According to DFT-r2SCAN, tetragonal CuIn2 (space group P4/mmm) has an intrinsic resistivity at 300 K of 11.8 micro-ohm cm.

According to DFT-r2SCAN, ThAs (space group Fm-3m) has an intrinsic resistivity at 300 K of 17.4 micro-ohm cm.

According to DFT-PBEsol, rhombohedral LiAgB2 (space group R3m) has an intrinsic resistivity at 300 K of 18.1 micro-ohm cm.

According to DFT-r2SCAN, trigonal ScH (space group P-3m1) has an intrinsic resistivity at 300 K of 29.3 micro-ohm cm.